Calculated properties

Task: estimate the r²SCAN+rVV10 result for bismuth- and tantalum-doped TiO2 anatase (1 Bi and 1 Ta in place of titanium in 16 formula units) (lowest arrangement found, stress-free, space group P1, the ideal anatase cell's axes a ≤ b) (remark: not checked against measurements; the cell is polar, so this may be a frozen ferroelectric's response; includes local shifts around the defects).
Answer: ionic polarization calculated from formal charges 4.4 μC/cm2